Compound; Symmetry; Method; Atomic volume [Å3/atom]
CuInSn; P4mm; PET-OMAD-S (machine-learned potential); 20.4